Computed values

intermetallic Pt9AuAl2 in P4/mmm; r²SCAN; maximum ρλ over the transport axes: 18.6 ×10⁻¹⁶ Ω m²
strontium zinc germanide (SrZnGe3) in I4mm; r²SCAN; maximum ρλ over the transport axes: 72.1 ×10⁻¹⁶ Ω m²
FeB4 in Pnnm; r²SCAN; maximum ρλ over the transport axes: 27.2 ×10⁻¹⁶ Ω m²; transport spin polarization: 0.0 %
intermetallic LaPd2Au3 in P6/mmm; r²SCAN; maximum ρλ over the transport axes: 29.9 ×10⁻¹⁶ Ω m²
gold tin antimonide (Au3SnSb3) in P-1; r²SCAN+rVV10; maximum ρλ over the transport axes: 29.5 ×10⁻¹⁶ Ω m²
silver titanium fluoride (Ag6TiF12) in R-3; r²SCAN; maximum ρλ over the transport axes: 224 ×10⁻¹⁶ Ω m²; transport spin polarization: -100 %
intermetallic Ca2Pt4Al3Sn in P-4m2; r²SCAN; maximum ρλ over the transport axes: 30.4 ×10⁻¹⁶ Ω m²
La4Ge2Sb in I-42d; r²SCAN; maximum ρλ over the transport axes: 53.5 ×10⁻¹⁶ Ω m²; transport spin polarization: 33 %
bismuth niobium selenide (BiNbSe) in C2/m; r²SCAN; maximum ρλ over the transport axes: 66.6 ×10⁻¹⁶ Ω m²
intermetallic SrAg2InAl in Imm2; r²SCAN; maximum ρλ over the transport axes: 17.8 ×10⁻¹⁶ Ω m²
intermetallic AgSn2Bi in R-3m; r²SCAN+rVV10; maximum ρλ over the transport axes: 9.78 ×10⁻¹⁶ Ω m²
intermetallic La3Pt2Sn7 in Cmmm; r²SCAN; maximum ρλ over the transport axes: 58.9 ×10⁻¹⁶ Ω m²